## amorphous Al2O3 with 7.2 OH/nm², reaction O-H* + MoO2(acac)2 → O-MoO2(acac)* + Hacac (MoO2(acac)2 = bis(acetylacetonato)dioxomolybdenum) at a full inhibitor layer of acetylacetone (enol) (bound by Hacac + OH* → C5H7O2* + H2O; 3.6 per nm²), less one molecule per cell,, in-plane cell area 1.11 nm²
rev-vdW-DF2//r2SCAN+rVV10 results
remark: not checked against measurements; one patch of a glass that a learned potential made; the inhibitors move aside, over an unknown barrier; the slab has a lower form
ΔEr for forming the adsorbed products from the non-interacting reactants: -0.17 eV
reaction energy from the separated reactants to the separated products: 0.08 eV

## amorphous MoO3 slab with a surface OH density of 4.1 per nm², modeling the native oxide on molybdenum, reaction RuCp2 → C10H9Ru* + H* (by C-H scission, and then H2O leaves to the gas, taking the surface's OH with it; RuCp2 = bis(cyclopentadienyl)ruthenium), 1.46 nm² surface unit cell, gas-phase pressure of 10 Pa
transition-state theory on rev-vdW-DF2//r2SCAN+rVV10 results
remark: this method missed its lab check on sticking probabilities; a lower path may exist; a spin crossing wasn't calculated; a structure isn't fully relaxed; an electron probably moves on adsorption; an upper limit; from a constrained structure, not a true saddle; its electronic state is in doubt; one patch of a glass that a learned potential made; the adsorbed molecule is an ion; the path was followed in a higher electronic state; with estimated vibrations
base-10 logarithm of the per-site net rate in s⁻¹ at 150 °C, assuming no competing reactions: -8.1
base-10 logarithm of the per-site net rate in s⁻¹ at 250 °C, assuming no competing reactions: -6.5
base-10 logarithm of the per-site net rate in s⁻¹ at 350 °C, assuming no competing reactions: -5.4
base-10 logarithm of the per-site net rate in s⁻¹ at 450 °C, assuming no competing reactions: -4.6